PbIn2I2Br2 [C2/m] by r²SCAN+rVV10 -> exfoliation energy normalised by in-plane area 17.2 meV Å⁻², energy of exfoliation 97 meV per atom, monolayer E_vac − E_VBM 5.74 eV, electron affinity of an isolated layer 3.25 eV
Mn1 Se3 Sn1 [P21/m] by r²SCAN+rVV10 -> exfoliation energy normalised by in-plane area 18.5 meV Å⁻², energy of exfoliation 47 meV per atom, exfoliation energy from a more stable stacking 19.9 meV Å⁻², monolayer density of states at the Fermi level 0.27 per eV per atom, VB–CB overlap (monolayer) 0.41 eV